Calculated properties

C15 Laves phase TaV₂, substitutional Ga on the vanadium site, 1 out of 16; r2SCAN+SOC; substitution energy: -0.9 eV
SnGe3Si in Cm, P substituting for Ge (site 1 of 6), 1 in 18; SevenNet-l3i5 (machine-learned potential); substitution energy: 0.0 eV
KNbO₄Rb₂ in I4̄2m, No. 121, substitutional Ca on the K site, 1 out of 4; PET-OMat-S+D3(BJ) (machine-learned potential); substitution energy: -0.8 eV
1T-ZrTe2 in P-3m1, Ru substituting for Zr, 1 in 9; LDA (remark: doubtful: it includes the strain energy of another functional's geometry); substitution energy: 2.9 eV
Cu₄La₂MgSi₃ in C222, No. 21, substitutional Al on the Si site (5-fold site), 1 out of 9; GGA-PBEsol; substitution energy: 0.8 eV
Al₂RhZr₆ in P6̄2m, No. 189, substitutional Hg on the Al site, 1 out of 6; optB88-vdW (remark: doubtful: it includes the strain energy of another functional's geometry); substitution energy: 0.8 eV
AlC₂V₃ in P6₃/mmc, No. 194, substitutional N on the C site, 1 out of 16; r2SCAN+rVV10; substitution energy: -1.2 eV
AsGa₄In₂P₅ in P3m1, No. 156, substitutional Pb on the Ga site (site 2 of 4), 1 out of 16; GGA-PBEsol; substitution energy: 1.8 eV
B₄O₇Sr in Pmn2₁, No. 31, substitutional Zn on the B site (site 2 of 2), 1 out of 16; r2SCAN+rVV10 (remark: doubtful: the cell isn't fully relaxed); substitution energy: 5.9 eV
ZrNi2Al5 in C2/m, Hf substituting for Zr, 1 in 4; GGA-PBEsol; substitution energy: 0.4 eV
ScF3 in Pm-3m, Cl substituting for F, 1 in 24; GGA-PBEsol; substitution energy: 2.9 eV
B₂CdGeO₆ in R3̄, No. 148, substitutional In on the B site, 1 out of 8; HSE06 (remark: doubtful: it includes the strain energy of another functional's geometry); substitution energy: 5.0 eV